Q: What does PBE0-D4//rev-vdW-DF2 give for solid C3H12BN (SMILES [BH3-][N+](C)(C)C) (molecular solid, space group: R3m, formula units per primitive cell: 1) (remark: the same calculation in rev-vdW-DF2 missed its lab check on differences between like compounds; melting and decomposition are ignored)?
A: The base-10 logarithm of the vapor pressure in Pa at 0 °C is 2.1, the base-10 logarithm of the vapor pressure in Pa at 25 °C is 3.1, the base-10 logarithm of the vapor pressure in Pa at 50 °C is 3.9, the base-10 logarithm of the vapor pressure in Pa at 100 °C is 5.2 and the sublimation temperature T_sub at a vapour pressure of 1 mmHg is 273 K.